Task: estimate the HSE06+D3(BJ) result for sodium hydrogen selenide in #12.
Answer: median optical transition energy E_med 7.615 eV

Task: estimate the mBEEF result for CdAs2 in I4122 (-1% biaxial strain in the (110) plane).
Answer: median optical transition energy E_med 3.394 eV, E(ε) − E(0) 1.984 meV/atom and average in-plane stress (σxx + σyy)/2 (tensile > 0) -1.027 GPa

Q: What does TASK give for beta-gallium selenide in #194 (+1% uniaxial strain along [0001])?
A: The median optical transition energy E_med is 5.999 eV.

Task: estimate the PBEsol result for Ga2SiSe in #122 (+1.5% shear strain between [100] and [001]).
Answer: median optical transition energy E_med 3.351 eV, E(ε) − E(0) 0.699 meV/atom and σ_shear 0.649 GPa

Q: What does PBEsol give for Pb3GeSe4 in I4/mmm (on the lattice of Pb3SnSe4)?
A: The median optical transition energy E_med is 2.063 eV.

Q: What does TASK give for NbInF8 in #38?
A: The median optical transition energy E_med is 11.56 eV.

Task: estimate the PBEsol result for VNbLu2O8 in #5 (at 4.5 GPa).
Answer: median optical transition energy E_med 7.014 eV

Task: estimate the HSE06+BSE result for KSrAs in P4/nmm (on the lattice of KSrSb).
Answer: median optical transition energy E_med 2.575 eV

Q: What does r²SCAN give for La7YO12 in Pm?
A: The median optical transition energy E_med is 8.679 eV.

Q: What does evGW@r²SCAN give for CdTiO3 in Pnma?
A: The median optical transition energy E_med is 7.337 eV.

Q: What does rev-vdW-DF2 give for Pt2HfSe6 in #12?
A: The median optical transition energy E_med is 2.392 eV and the mh* (harmonic average over directions) is 0.572 m0.

Task: estimate the r²SCAN result for TiCu2K2Se4 in #21.
Answer: median optical transition energy E_med 4.931 eV

Task: estimate the rSCAN result for SnMg2O3 in #10.
Answer: median optical transition energy E_med 2.566 eV

Task: estimate the evGW0@r²SCAN result for Sr2CrTaO6 in I4/m (remark: not the ground state).
Answer: median optical transition energy E_med 9.539 eV

Task: estimate the MN15-L result for ordered Hf0.25Zr0.75O2 in #121.
Answer: median optical transition energy E_med 9.174 eV

Task: estimate the r²SCAN result for LiRbGeF6 in #149 (+3% biaxial strain in the (11-20) plane).
Answer: median optical transition energy E_med 16.75 eV, E(ε) − E(0) 3.221 meV/atom and average in-plane stress (σxx + σyy)/2 (tensile > 0) 1.497 GPa